r2SCAN+rVV10 predicts that (cyclopentadienyl)indium adsorbed on bare TiN(100) slab (1.16 nm² periodic slab model) (remark: its electronic state is in doubt) has a closest C···Ti contact, C of the molecule to Ti of the surface of 2.96 angstrom and a net Bader charge on the adsorbed molecule of -0.02 e.
HSE06 on r2SCAN+rVV10 geometries predicts that the polar AbA BcB configuration of parallel bilayer MoS2 (under a normal load of 2 GPa, stacking sequence read from the bottom, uppercase = anion) (remark: not checked against measurements) has a calculated E_g of 1.5 eV.
rev-vdW-DF2//r2SCAN+rVV10 gives the reaction Hf(NMe2)4 → HfC8H24N4(H)* (in which the surface's O-H bond parts, with what it took from the surface in brackets; Hf(NMe2)4 = tetrakis(dimethylamido)hafnium) on a-Si2N2O with mixed termination (1.7 NH2 + 3.4 OH + 3.4 NH per nm²) (1.18 nm² periodic slab model) (remark: not checked against measurements; its edge-sharing tetrahedra may be unusually reactive; one patch of a glass that a learned potential made; the slab has a lower form) a reaction energy from the separated reactants to the adsorbed products of -1.32 eV.
PBEsol ΔSCF on HSE06 geometries gives an O atom (bonded to 1 Al at 1.82 Å and 2 Ga at 1.84 to 1.89 Å; 0.3 Å into the amorphous InGaZnO4 from the interface) in a stack of amorphous InGaZnO4 with an amorphous Al2O3 overlayer (remark: atoms' shifts narrowly missed their lab check; one small model of the interface) an O 1s binding energy shift relative to the average inside the amorphous InGaZnO4 of 0.04 eV, an initial-state contribution to the O 1s core-level shift relative to the mean line inside the amorphous InGaZnO4 of -0.85 eV and a final-state term of ΔE_B(O 1s) relative to the mean line inside the a-InGaZnO4 of 0.89 eV.
B2GP-PLYP-D3(BJ)//ωB97X-D3(BJ) predicts that the gas-phase dissociative electron attachment e⁻ + Ta(NH2)4 → Ta(NH2)3 + NH2⁻ (remark: not checked against measurements) has a 0 K thermochemical threshold energy of 3.29 eV.
DD-r2SCAN gives a Tc interstitial in diamond cubic silicon (total spin moment of 1 μB in the 0 charge state and 2 μB in the -1 charge state) (remark: such values missed their lab check) an emission bandwidth at 0 K for electron capture by a center of charge 0 of 0.05 eV and a photoluminescence linewidth at 0 K for recombination of a valence-band hole with the defect in charge state -1 of 0.05 eV.
DFT (r2SCAN) predicts that a perfect crystal of CsCl-type IrAl (pulled normal to (111) at 0 K with the lateral lattice held and no shear, in its smallest cell, which allows no slip) has a mean lateral stress (at the highest normal stress, tension positive) of 24.0 GPa.
r2SCAN+rVV10 gives the band of the symmetric N-C stretch of CH3 bonded to N (mixed with the rock of CH3 bonded to N; 3 modes per cell) at the reacting site after the step Si-H* + Hf(NMe2)4 → Si-Hf(NMe2)3* + HNMe2 on Si0.5Ge0.5(100)-(2×1), with one H on each dimer atom (1.2 nm² cell) (remark: not checked against measurements; this method's intensities are noisy on Si and Ge, and weak ones by twofold or more; one random arrangement of the alloy; the product may have lower forms) an IR intensity per cell with the field normal to the surface of 14 km/mol.
DFT (r2SCAN) predicts that the (30-35) twin boundary of TaN with the WC structure (remark: a lower structure may exist) has a nearest-neighbour N–N spacing (minimum) of 2.55 angstrom, a minimum N–Ta separation of 2.00 angstrom and a nearest-neighbour Ta–Ta spacing (minimum) of 2.76 angstrom.
harmonic transition-state theory on rev-vdW-DF2 gives the reaction NH2* → NH* + H* on Rh(111) precovered with 7.9 NH per nm² (1.01 nm² cell) (remark: this method missed its lab check on clean surfaces' barriers; the barrier may be too high, as the path starts above the reactants' lowest state) a log10 k_b (s⁻¹ per site, unit coverages) at 300 °C of 6.1.
r2SCAN+rVV10 predicts that (Al, Ta) co-doped monoclinic Hf0.5Zr0.5O2 (P21/c) with 3.12% Al and 3.12% Ta on the cation sites (cell and ions relaxed to zero stress, single Hf15Zr15AlTaO64 SQS cell) has a mean Al charge state from Bader partitioning, positive for electron loss of 2.60 e, a mean Hf charge state from Bader partitioning, positive for electron loss of 2.72 e, a mean Zr charge state from Bader partitioning, positive for electron loss of 2.68 e, a mean Ta charge state from Bader partitioning, positive for electron loss of 3.04 e and a mean O charge state from Bader partitioning, positive for electron loss of -1.35 e.
r2SCAN+rVV10 predicts that the band of the bend of OH bonded to Si (mixed with the Si-O stretch of OH bonded to Si; motion of the slab's own bonds; the 2nd highest in wavenumber of 4 such; one mode per cell) at the reacting site before the step O-H* + Hf(NEtMe)4 → O-Hf(NEtMe)3* + HNEtMe on amorphous SiO2 surface with 4.1 OH groups per nm² (slab model with a cell area of 1.5 nm²) (remark: one small patch, and a learned potential made the glass) has a proportion of the band due to the named motion of 43 %.
ωB97M(2)//PBE0-D3(BJ) gives the gas-phase reaction ZnMe(iPr) → ZnMe + iPr (remark: the same calculation in ωB97M-V missed its lab check) a bond dissociation enthalpy, ΔH_298 of 269.7 kJ/mol.
rev-vdW-DF2 gives the band of the rock of CH3 bonded to Si (mixed with the bend of OH bonded to two Hf; antisymmetric Si-C stretch of CH3 bonded to Si; the 2nd highest in wavenumber of 3 such; 2 modes per cell) at the reacting site after the step O-H* + SiMe3Cl → O-SiMe3* + HCl on hydroxylated (-111) surface of monoclinic HfO2 with 2.3 terminal OH/nm² and 2.3 bridging OH/nm² (slab model with a cell area of 1.3 nm²) (remark: not checked against measurements; the product may have lower forms) an IR intensity per cell with the field normal to the surface of 3.1 km/mol.
ωB97M-V/SMD//B3LYP-D4 predicts that Si–Ge bond cleavage by aqueous OH⁻ in Si(OSiH3)2(GeH3)-GeH3 (a cluster model of SiGe beneath its native oxide) (associative pathway, 3 additional explicit waters, etchant concentration 1 mol/L) (remark: this method missed its lab check) has an electronic energy of the pre-reaction complex with respect to the separated reactants of -30.6 kJ/mol, an electronic energy ΔE of transition state 1 (hydrogen transfer and Si–O bond formation) referenced to the free reactants of -29.3 kJ/mol, an E_el(INT1, adduct) − E_el(separated reactants) of -87.5 kJ/mol, an electronic energy change from the isolated reactants to transition state 2 (Si-Ge bond dissociation) of -86.3 kJ/mol, an electronic energy of the bond-cleaved second intermediate (new substituent at the center) measured from the reactants at infinite separation of -113.4 kJ/mol and a relative electronic energy of TS3 (H transfer, separated reactants set to zero) of -89.1 kJ/mol.
DFT (r2SCAN) predicts that a single Mo impurity atom in glassy SiO2 with 1 OH group to 6 Si (net charge +1, mean of per-cell minimum-energy sites) (remark: the glass is a bond-switching model) has a Mo Bader charge of 1.76 e and a total magnetic moment of 3 μB.
HSE06 on r2SCAN+rVV10 geometries predicts that a free-standing (100) film of 6 cation layers cut from polar orthorhombic (Pca21) Hf0.5Zr0.5O2 (polar axis c, Hf and Zr in alternate planes, in-plane lattice relaxed, with areas as cut, bare, faces named by its polarization as cut) (remark: not checked against measurements; the film left that phase as it relaxed, and what it became depends on the search; the k-mesh can miss a band edge) has an ionization energy I at the face with positive polarization charge of 9.15 eV, an IE of the P⁻ face of 9.16 eV, an electron affinity χ of the positively poled surface of 3.51 eV, an electron affinity of the negative polar surface of 3.51 eV and a calculated E_g (counting any surface states) of 5.6 eV.
DFT (r2SCAN) gives Co incorporated on the Zn sublattice in wurtzite zinc(II) oxide (P6_3mc, #186) an unpaired-spin count for q = +1 of 4, an unpaired-spin count for q = 0 of 3, a m_loc(Co), q = +1, PAW-sphere projection of 2.96 μB and a m_loc(Co), q = 0, PAW-sphere projection of 2.61 μB.
r2SCAN ΔSCF on r2SCAN+rVV10 geometries gives a surface W atom (bonded to 10 W, and to Cl of the adsorbate; level with the adsorbate-free surface's top heavy atom; one of 6 alike) beside reacted Cl2 (split into 2 × Cl (on W)) on adsorbate-free W (110) facet (adsorbate coverage of 0.88 per nm²) (remark: its lab check passed, but had no case like this; other products may be lower) a W 4f7/2 BE (vs. E_F, one-point calibration to experiment) of 31.26 eV, a W 4f7/2 BE shift from the substrate signal of -0.13 eV, an initial-state term of ΔE_B(W 4f7/2) relative to the substrate line of 0.06 eV and a final-state (screening) contribution to the W 4f7/2 binding energy shift from the substrate line of -0.19 eV.
r2SCAN+rVV10 gives gallium-doped Hf0.5Zr0.5O2 in the polar Pca2_1 phase, Ga on 18.8% of cation sites with compensating V_O on 4.69% of O sites (cell and ions relaxed to zero stress, single Hf13Zr13Ga6O61 SQS cell) a Z*(Ga), mean of 3.39 e, a Z*(Hf), mean of 5.11 e, a Z*(Zr), mean of 5.24 e and a Z*(O), mean of -2.54 e.
r2SCAN-D4//ωB97X-D3(BJ) predicts that the gas-phase dissociation MoO(OMe)2 → Mo(OMe)2 + O (remark: not checked against measurements; a ground state's spin is unsure) has a dissociation energy at 0 K of 7.14 eV.
DFT (r2SCAN) predicts that substitutional N at the O site in amorphous InGaZnO4 (fourfold O site in the pristine host, with Ga at 1.91 Å and In at 2.14, 2.26 and 2.33 Å) (remark: a learned potential made the glass; not checked against measurements, and a related check on crystals missed; one site in one model) has a charge-state transition level (+1/-1) referenced to the VBM of 0.40 eV.
DD-r2SCAN + one-dimensional multiphonon theory with HSE06 coupling predicts that a vacancy of O in cubic Y2O3 (Ia-3) (net spin 1 μB at charge +1 and 0 μB at charge 0) (remark: other routes probably dominate; such values missed their lab check badly, and real capture can be far faster) has a direct NMP electron capture cross section, 300 K, charge state +1 of 1.1e-16 cm².
ωB97X-D3(BJ) gives gaseous AsH2(OiPr) (name: isopropoxyarsine) a ZPE of 3.132 eV.
HSE06 on r2SCAN+rVV10 geometries gives Al0.67Sc0.33N:Ti,C (rock salt, Ti cation fraction 2.08%, C anion fraction 2.08%) (cell and ions relaxed to zero stress, single Al31Sc16TiCN47 SQS cell) (remark: this method missed its lab check) a calculated E_g (counting any defect levels) of 2.0 eV.
r2SCAN on r2SCAN+rVV10 geometries predicts that Sr-doped 180° (010) domain wall (Sr on the Hf site) in the polar orthorhombic Pca2_1 phase of Hf0.5Zr0.5O2 (tetragonal distortion pattern retained, polar layers in registry, alternating (001) cation planes, q = -2, defect at fractional coordinates (0, 0, 0) of the nonpolar parent, 53 Å² of wall per defect) (remark: not checked against measurements; the wall slides freely from some places; the wall is held partway through a step, so it depends on the defects' spacing; uncorrected for its images' field, which can attract the wall) has a defect-to-DW binding energy (positive means attraction) of 0.166 eV.
harmonic transition-state theory on RPBE//rev-vdW-DF2 predicts that AlI2(a) → AlI(a) + I(a) on the Al-terminated (110) face of Al3Ta (remark: the surface itself rearranges) has a log10 k_b (s⁻¹ per site, unit coverages) at 300 °C of 12.5.
PBEsol on HSE06 geometries gives Cu incorporated on the Zr sublattice in baddeleyite (zirconium dioxide) (charge -2, spin 1/2, about C1 symmetry, nucleus: Cu with 4 O at 1.91 to 2.10 Å, part of the defect and with the most spin) (remark: transition-metal guests' couplings missed their lab check; much of the isotropic part may be the PAW potential's error; the orbital term is left out, and may be large) a ⁶³Cu isotropic hyperfine constant of -223 MHz.
PBEsol on r2SCAN+rVV10 geometries gives the 180° domain wall on (10-10) in wurtzite Al0.583Y0.417N (the zigzag inversion boundary IDB*, one random arrangement of 216 sites) (remark: not checked against measurements; the walls aren't all flat) a domain wall energy per unit area of 93 mJ/m² and a mean energy barrier for one-step propagation of a planar domain wall of 228 mJ/m².
r2SCAN-D4//PBE0-D3(BJ) predicts that the gas-phase reaction SiCl3I → SiCl2I + Cl has a bond dissociation enthalpy, ΔH_298 of 427.6 kJ/mol.
hybrid DFT (HSE06) gives a Si dangling bond (backed by three Si) near the interface of HfO2/SiO2 on Si(001) (model 2) (0.6 Å deep in Si, interface 4, bottom Si(001)/SiO2 interface) (remark: one site in one model; one charge is only metastable; this method failed its lab check) a vertical transition level relative to the Si valence band maximum, q = +1 → 0 of 0.15 eV, a Franck-Condon shift in the final state of the +1 → 0 charge transition of 0.27 eV and a mass-weighted displacement ΔQ between charge states +1 and 0 of 2.6 amu^½ Å.
r2SCAN-D4//ωB97X-D3(BJ) gives gaseous RuMe4 (name: tetramethylruthenium) (remark: not checked against measurements) a vertical IE of 7.25 eV, a first adiabatic ionization energy of 7.17 eV, an adiabatic electron affinity of 0.14 eV and a vertical detachment energy of the anion of 1.28 eV.